The (0001) surface plane of HfW$_2$O$_2$Se$_4$ (No. 164) was studied in r2SCAN+rVV10, where its ionization energy equals 5.3 eV.
Te on I's site in LiCuI2 (I-42d) was studied in the study of a defect in DD-RSH-CAM (with r2SCAN's lattice and size correction), where its defect's donor level by DD-RSH-CAM, below the conduction-band bottom equals 4.09 eV, its defect's acceptor level by DD-RSH-CAM, above the valence-band top equals 2.04 eV and its defect's deepest level by DD-RSH-CAM, from the nearer band edge equals 2.04 eV.
Within r2SCAN, Sr$_2$Ca$_4$OF$_{10}$ (No. 166) is found to have a net moment of 0.0 μB/atom.
TlGa3As4 (I-42m) was studied in r2SCAN+rVV10, where its net moment equals 0.0 μB/atom.
The (001) surface plane of WMo$_2$Ni$_3$Pd$_3$ (No. 59) (no spin) was studied in r2SCAN, where its surface energy equals 2.1 J/m2.
Cs$_{24}$Th$_{11}$TiSe$_{36}$ (No. 8) was studied in HSEsol, where its calculated band gap with spin-orbit coupling equals 2.35 eV, its density equals 5.46 g/cm³ and its energy above competing phases equals 20 meV/atom.
AgCuZnSiS$_4$ (No. 33) was studied in HSE06, where its calculated least direct gap equals 2.90 eV, its calculated band gap with spin-orbit coupling equals 2.89 eV, its density equals 4.15 g/cm³ and its energy above competing phases equals -1 meV/atom.
ZnIn$_2$Ga$_4$SnN$_8$ (No. 81) was studied in r2SCAN, where its volume equals 13 Å³/atom.
ScCoC$_2$ (No. 38) was studied in r2SCAN, where its energy of formation equals -0.4 eV/atom.
Within r2SCAN+rVV10, Hg$_2$GeTe$_2$Se$_2$ (No. 5) is found to have a density of 7.11 g/cm³, an energy above competing phases of 28 meV/atom and a cohesive energy of 2.47 eV/atom.
LiVMoO$_6$ (No. 10) was studied in G₀W₀@r2SCAN, where its calculated band gap by G0W0 equals 4.20 eV.
Within r2SCAN, the (10$\bar{1}$1) surface plane of Sc$_2$Re$_3$Os (No. 194) is found to have a work function of 3.6 eV.
KNaTiO2(O2) (C2/c) was studied in derived from HSE06, and from the study of self-trapping (r2SCAN, with the carrier's self-interaction removed), with any spin-orbit correction, where its calculated band gap, with any spin-orbit shift, less the depth of the self-trapped hole's level equals 1.90 eV.
Within r2SCAN0, Er$_6$AuAl$_5$O$_{18}$ (No. 4) (no spin) is found to have a density of 8.66 g/cm³.
Within r2SCAN+U, SrZnMn(PO$_4$)$_2$ (No. 2) is found to have a shear modulus of 39 GPa and a Young's modulus of 102 GPa.
Within r2SCAN+rVV10, AuGaF$_8$ (No. 2) is found to have a volume of 13 Å³/atom.